First-principles data

Q: What does r²SCAN+rVV10 give for Ca3AuI5 [P-3m1]?
A: The shear modulus is 8 GPa and the Young's modulus is 21 GPa.